Calculated properties

| formula | space group | theory | remark | energy of mixing from TaMnIrAl and TaMnIrTl in the F-43m structure [meV/atom] |
|---|---|---|---|---|
| Ta3Mn3Ir3Al2Tl | Imm2 | rev-vdW-DF2 | doubtful: it includes the strain energy of another functional's geometry | 6.500 |